Computed values

We ran DFT-HSE06 on a random alloy of ZnSnSb1.5As0.5 (I-42d) and found that its computed fundamental gap including spin–orbit effects is 0.25 eV and its computed band-gap bowing is 1.05 eV. When a chemically disordered alloy of Zn2V0.5P1.5O7 (C2/m) is calculated with DFT-HSE06 (remark: The cell didn't keep the structure that is given, since its atoms lie 0.31 Å (rms) from their sites, so its values are those of a distorted form), the computed fundamental gap including spin–orbit effects is 4.34 eV. We ran DFT-HSE06 on a chemically disordered alloy of AgGa0.5Rh0.5O2 (R-3m) and found that its computed fundamental gap including spin–orbit effects is 2.19 eV and its computed band-gap bowing is 1.40 eV. We ran DFT-HSE06 on a chemically disordered alloy of CdTe0.886S0.114 (F-43m) and found that its computed fundamental gap including spin–orbit effects is 1.28 eV, its computed band-gap bowing is 1.14 eV and its bowing parameter b (with SOC) is 1.20 eV. We ran r2SCAN+rVV10 on Sn5Se6 (C2/m) and found that its computed fundamental gap including spin–orbit effects is 0.00 eV. When a random alloy of Sn0.619Si0.381O2 (P42/mnm) is calculated with DFT-HSE06, the computed fundamental gap including spin–orbit effects is 3.52 eV and the computed band-gap bowing is 4.92 eV. We ran DFT-HSE06 on a chemically disordered alloy of Si0.969Ti0.031C (F-43m) and found that its computed fundamental gap including spin–orbit effects is 2.31 eV and its computed band-gap bowing is -1.52 eV. When Hf7TiO16 (P1) is calculated with DFT-r2SCAN, the computed fundamental gap including spin–orbit effects is 3.45 eV.